optB86b-vdW predicts that 1T-HfSe2 in P-3m1 (+3% shear strain between [1-100] and [0001]) has a calculated electronic band gap of 0.3 eV. Experiment gives HfSe2 (P-3m1) a band gap of 1.13 eV (n-type).
HSE gives KAuGe2 in P4/mmm a calculated electronic band gap of 0.8 eV.
HISS gives Zr₅Li in P4/mmm a calculated electronic band gap of 0.0 eV.
WC gives HfAuCuIn in F4̄3m a calculated electronic band gap of 0.0 eV.
DFT-LDA predicts that CuAgSn in P4/nmm has a calculated electronic band gap of 0.0 eV.
DD-r2SCANH predicts that RbKNa₂SeS in Imm2 has a calculated electronic band gap of 4.4 eV.
r2SCAN+D3(BJ) gives BaY in Cmmm a calculated electronic band gap of 0.0 eV.
HSE predicts that Cu4Hg2SiGeS8 in Pm (+1% uniaxial strain along [100]) has a calculated electronic band gap of 1.5 eV.